Formula  Space group  Theory  Calculated band gap [eV]
CsNa₂Bi  P3̄m1, No. 164  r2SCAN+rVV10  0.4
TlSn₂Cl₅  I4/mcm, No. 140  hybrid DFT (HSE06)  3.8
TaNb₆Au  Amm2, No. 38  DFT (r2SCAN)  0.0
Mg₂InAlF₈  C2/m, No. 12  hybrid DFT (HSE06)  4.7